Formula & Symmetry & Theory & Remark & Result \\
\hline
Fe₃Co & P4/nmm & r2SCAN meta-GGA & - & elastic constant C11 280 GPa; elastic constant C12 161 GPa; elastic constant C13 146 GPa; elastic constant C33 267 GPa; elastic constant C44 132 GPa; elastic constant C66 132 GPa \\
CaGe(PO₄)₂ & C2/m & r2SCAN meta-GGA & - & elastic constant C44 74.3 GPa; elastic constant C55 55.8 GPa; elastic constant C66 71.3 GPa; elastic constant C15 -28.4 GPa; elastic constant C25 -22.5 GPa; elastic constant C35 -14.7 GPa \\
PdTe₂ & Cmce & r2SCAN+rVV10 & elastically unstable & elastic constant C11 104 GPa; elastic constant C12 52.6 GPa; elastic constant C13 32.9 GPa; elastic constant C22 98.0 GPa; elastic constant C23 34.3 GPa; elastic constant C33 57.8 GPa \\
wurtzite-derived beta-CuGaO₂ & - & r2SCAN meta-GGA & - & elastic constant C11 85.7 GPa; elastic constant C12 62.0 GPa; elastic constant C13 21.3 GPa; elastic constant C22 249 GPa; elastic constant C23 49.7 GPa; elastic constant C33 92.1 GPa \\
Ba₂Co₂As₂N & P1̄ & r2SCAN meta-GGA & - & elastic constant C45 0.3 GPa; elastic constant C46 3.5 GPa; elastic constant C56 -6.3 GPa \\
Hf₄ZnC₂Bi & P6̄m2 & r2SCAN meta-GGA & - & elastic constant C11 259 GPa; elastic constant C12 86.6 GPa; elastic constant C13 73.8 GPa; elastic constant C33 210 GPa; elastic constant C44 63.0 GPa \\
Nb2Pd9Cu & P4/mmm & r2SCAN meta-GGA & - & elastic constant C11 282 GPa; elastic constant C12 153 GPa; elastic constant C13 159 GPa; elastic constant C33 264 GPa; elastic constant C44 106 GPa; elastic constant C66 104 GPa \\
Sc₅MgPd₄ & P4/mmm & r2SCAN meta-GGA & - & elastic constant C11 144 GPa; elastic constant C12 72.7 GPa; elastic constant C13 70.4 GPa; elastic constant C33 96.5 GPa; elastic constant C44 45.2 GPa; elastic constant C66 38.2 GPa \\
YSc₂Ga₉ & P4/mmm & r2SCAN meta-GGA & - & elastic constant C11 140 GPa; elastic constant C12 48.3 GPa; elastic constant C13 49.0 GPa; elastic constant C33 139 GPa; elastic constant C44 39.3 GPa; elastic constant C66 38.0 GPa \\
C₄H₈ClLiO₂ & P2₁2₁2₁ & r2SCAN+rVV10 & - & elastic constant C11 20.2 GPa; elastic constant C12 9.6 GPa; elastic constant C13 11.9 GPa; elastic constant C22 15.9 GPa; elastic constant C23 10.5 GPa; elastic constant C33 33.9 GPa \\
La₃Mg₇Zn₄ & C2/m & r2SCAN meta-GGA & - & elastic constant C44 25.5 GPa; elastic constant C55 18.8 GPa; elastic constant C66 21.5 GPa; elastic constant C15 2.7 GPa; elastic constant C25 -8.3 GPa; elastic constant C35 8.8 GPa \\
Ti₂RhAuAl₂ & P6̄m2 & r2SCAN meta-GGA & - & elastic constant C11 280 GPa; elastic constant C12 135 GPa; elastic constant C13 89.8 GPa; elastic constant C33 197 GPa; elastic constant C44 36.6 GPa \\